Calculated properties

r2SCAN meta-GGA gives MnGa (space group No. 198) (under an applied pressure of 15 GPa) a lowest optical phonon at the zone centre (negative if imaginary) of 81.26 cm⁻¹.
HSE06 hybrid DFT gives TiNbTa$_4$ (space group No. 216) (in the TiNbCr$_4$ lattice) a lowest optical phonon at the zone centre (negative if imaginary) of 66.01 cm⁻¹.
MACE-MPA-0 (machine-learned potential) gives InGa$_6$P$_7$ (space group No. 160) (ε$_{biax}$ = +1% in the (0001) plane) a lowest optical phonon at the zone centre (negative if imaginary) of 40.15 cm⁻¹.
r2SCAN meta-GGA gives eta-Ti$_3$N$_2$ (under an applied pressure of 4.5 GPa) a lowest optical phonon at the zone centre (negative if imaginary) of 159.1 cm⁻¹.